Calculations on rhombohedral ThOI2 (R3m) with rev-vdW-DF2 yield a calculated lowest direct band-gap energy E_dir of 1.445 eV.

Calculations on tetragonal Na4TeO5 (I4) with SCAN yield a calculated lowest direct band-gap energy E_dir of 2.514 eV.